DFT results

Task: estimate the r2SCAN meta-GGA result for the Si interstitial (Si_i) in ZrTa2C (space group Cmmm).
Answer: change in total magnetic moment of the cell on adding one Si atom 0.00 μB